Calculated properties

B4 magnesium selenide, Bi<sub>Mg</sub>, 1 out of 24; HSE06; calculated widest gap in the density of states around E<sub>F</sub>: 1.508 eV; calculated electronic gap between occupied and empty levels: 1.255 eV; total magnetization of the cell: 1 μ_B; maximum local spin moment: 0.374 μ_B; vs measured: undoped MgSe (zincblende, F-43m): band gap 4.0 eV
Zn<sub>3</sub>Cd<sub>2</sub>S<sub>3</sub>Se<sub>2</sub> (space group Imm2, No. 44), neutral Vac<sub>Cd</sub> (next to 4 S), 30-site supercell; HISS (remark: doubtful: the run may have ended in a false, metastable or unconverged electronic or spin state); calculated widest gap in the density of states around E<sub>F</sub>: 2.474 eV; calculated electronic gap between occupied and empty levels: 0.000 eV; total magnetization of the cell: 2 μ_B; maximum local spin moment: 0.307 μ_B
BeMgSe<sub>2</sub> (space group Cm, No. 8), neutral Vac<sub>Se</sub> (next to 2 Be), 48-site supercell; r2SCANh; calculated widest gap in the density of states around E<sub>F</sub>: 2.681 eV; calculated electronic gap between occupied and empty levels: 2.681 eV
GeHfO3 (space group R3m); r2SCAN+D3(BJ)-ATM; calculated widest gap in the density of states around E<sub>F</sub>: 4.029 eV; calculated electronic gap between occupied and empty levels: 4.029 eV
Ga<sub>4</sub>NPAs<sub>2</sub> (space group P-4m2, No. 115), neutral As<sub>P</sub>, 32-site supercell; evGW0@r2SCAN; calculated widest gap in the density of states around E<sub>F</sub>: 0.589 eV; calculated electronic gap between occupied and empty levels: 0.589 eV
Al<sub>5</sub>Ga<sub>2</sub>N<sub>7</sub> (space group C2/m, No. 12), O<sub>N</sub> (next to 5 Al and 1 Ga), doped with 3.57% oxygen; r²SCAN; calculated widest gap in the density of states around E<sub>F</sub>: 3.526 eV; calculated electronic gap between occupied and empty levels: 0.000 eV
SnSb<sub>2</sub>Te<sub>4</sub> (space group R-3m, No. 166); vdW-DF2; calculated widest gap in the density of states around E<sub>F</sub>: 0.315 eV; calculated electronic gap between occupied and empty levels: 0.315 eV
Pt<sub>2</sub>TiZrSi<sub>2</sub> (space group P-4m2, No. 115), neutral Pt<sub>Ti</sub>, 48-site supercell; HSE06; calculated widest gap in the density of states around E<sub>F</sub>: 0.584 eV; calculated electronic gap between occupied and empty levels: 0.425 eV
CsH<sub>4</sub>AlO<sub>2</sub>F<sub>4</sub> (space group C2/c, No. 15); r²SCAN; calculated widest gap in the density of states around E<sub>F</sub>: 7.325 eV; calculated electronic gap between occupied and empty levels: 7.325 eV
α-cristobalite GeO2 (space group P41212), Ta substituting for Ge, 1 in 8; HSE06; calculated widest gap in the density of states around E<sub>F</sub>: 5.210 eV; calculated electronic gap between occupied and empty levels: 0.000 eV; vs measured: undoped GeO2 (rutile, P42/mnm): optical gap 5.35 eV (direct-allowed transition)
CZTS (Cu<sub>2</sub>ZnSnS<sub>4</sub>) (space group I-42m, No. 121); GW (G0W0 from r2SCAN); calculated widest gap in the density of states around E<sub>F</sub>: 0.537 eV; calculated electronic gap between occupied and empty levels: 0.537 eV
Ga8Te3Se4S (space group Pm); DD-r2SCANH; calculated widest gap in the density of states around E<sub>F</sub>: 1.699 eV; calculated electronic gap between occupied and empty levels: 1.699 eV
ZrAg<sub>2</sub>Rb<sub>2</sub>Se<sub>2</sub>Te<sub>2</sub> (space group C2, No. 5), neutral Se<sub>i</sub>, 36-site supercell; HSE03; calculated widest gap in the density of states around E<sub>F</sub>: 2.153 eV; calculated electronic gap between occupied and empty levels: 2.153 eV
half-Heusler PtTiGe (space group F-43m, No. 216), Pd<sub>Ti</sub>, 1 out of 8; rev-vdW-DF2; calculated widest gap in the density of states around E<sub>F</sub>: 0.295 eV; calculated electronic gap between occupied and empty levels: 0.000 eV
AuLaO<sub>3</sub> (space group P2<sub>1</sub>/m, No. 11), neutral Vac<sub>O</sub> (4-fold site), 30-site supercell; HSE06; calculated widest gap in the density of states around E<sub>F</sub>: 3.171 eV; calculated electronic gap between occupied and empty levels: 3.171 eV
BiHgBaNa (space group F-43m, No. 216), neutral Vac<sub>Hg</sub>, 32-site supercell; HSE06; calculated widest gap in the density of states around E<sub>F</sub>: 1.113 eV; calculated electronic gap between occupied and empty levels: 1.113 eV